DFT results

crystal & space group & case & theory & remark & result \\
\hline
zincblende CdTe & - & H–vacancy complex (Hᵢ–V_Te), charge +1, atom: Cd with 3 Te at 2.76 Å, 3.5 Å from the defect & DFT (r2SCAN) & - & net Bader charge on Cd in the ground state 0.57 e; defect-induced change in the Bader charge on cadmium -0.03 e \\
iridium silicide (IrSi) & Pnma & Cd diffusing by the vacancy mechanism, Si-site species + V_Si pair, cell setting with b < a < c & DFT (r2SCAN) & - & Bader charge of Cd in the lowest-energy configuration 0.48 e; Cd magnetic moment in the lowest-energy configuration 0 μB; defect-induced volume change upon relaxation, lowest-energy state 3.9 Å³; closest Cd-Ir contact in the lowest-energy structure 2.64 Å; closest Cd-Si contact in the lowest-energy structure 2.69 Å \\
intermetallic RuAl & Pm-3m & Cd diffusing by the vacancy mechanism, substitutional on the Al site, paired with V_Al & DFT (r2SCAN) & a structure wasn't relaxed in its final electronic state & QB(Cd, TS) from Bader charge analysis 0.18 e; μ(Cd) at the transition state 0.01 μB; V_rel (saddle point) 7.8 Å³; shortest Cd–Ru separation in the transition-state geometry 2.63 Å; shortest Cd–Al separation in the transition-state geometry 2.95 Å \\
molybdenum phosphide (MoP) & P-6m2 & migration of the Cd interstitial & DFT (r2SCAN) & - & QB(Cd, TS) from Bader charge analysis -0.10 e; μ(Cd) at the transition state 0 μB; V_rel (saddle point) 24.9 Å³; shortest Cd–P separation in the transition-state geometry 2.28 Å; shortest Cd–Mo separation in the transition-state geometry 2.54 Å \\